Calculated properties

A Ti<sub>Si</sub> center in zinc-blende carborundum (neutral defects at 1e20 cm⁻³) was studied in PBEsol (partly with r²SCAN force constants) + T-matrix and Boltzmann transport (remark: the same calculation in r2SCAN missed its lab check; may not be converged in the phonon mesh; from a small supercell, whose images affect the defect strongly), where its lattice thermal conductivity κ<sub>L</sub> at 300 K in the mass-only approximation for defect scattering equals 349 W/(m K) and its lattice thermal conductivity at 300 K with defect scattering from force-constant changes only equals 317 W/(m K). Within PBEsol (partly with r²SCAN force constants) + T-matrix and Boltzmann transport, a P<sub>i</sub> center in zinc-blende Ge<sub>0.5</sub>Si<sub>0.5</sub> (ordered cell, defect charge +1, defect density 1e20 cm⁻³, scattering by free carriers not included) (remark: the same calculation in r2SCAN missed its lab check on dopants that give free carriers; from a small supercell, whose images affect the defect strongly; the real, disordered material conducts heat much less well; the force constants are rough) is found to have a lattice thermal conductivity at 300 K with a boundary scattering length of 20 nm of 6.56 W/(m K), a lattice thermal conductivity at 300 K with a boundary scattering length of 100 nm of 12.2 W/(m K) and a lattice thermal conductivity at 300 K with a boundary scattering length of 1000 nm of 22.9 W/(m K).